r2SCAN+rVV10 predicts that wurtzite AlN with Mg on 16.7% of the cation sites and Hf on 16.7% of the cation sites ((0001) film at -3% biaxial strain, one quasi-random Al32Mg8Hf8N48 cell) (remark: not checked against measurements) has a static k value perpendicular to the c-axis at fixed strain of 8.71 and an ε_zz (static, z ∥ c) at constant strain of 10.64.
r2SCAN predicts that wurtzite AlN with O on 6.25% of the anion sites and compensating vacancies on 2.08% of the cation sites (stress-free, Al47N45O3 cell) has a static k value perpendicular to the c-axis at fixed strain of 7.57 and an ε_zz (static, z ∥ c) at constant strain of 9.23.
HSE06 predicts that wurtzite Al0.67Sc0.33N with Gd on 2.08% of the cation sites (stress-free, one quasi-random Al31Sc16GdN48 cell) has a static k value perpendicular to the c-axis at fixed strain of 9.42 and an ε_zz (static, z ∥ c) at constant strain of 12.96.
r2SCAN predicts that wurtzite AlN with 12.5% Sr and 12.5% Ge on the cation sublattice (σ = 0, single SQS configuration, Al36Sr6Ge6N48) has a static k value perpendicular to the c-axis at fixed strain of 9.45 and an ε_zz (static, z ∥ c) at constant strain of 10.53.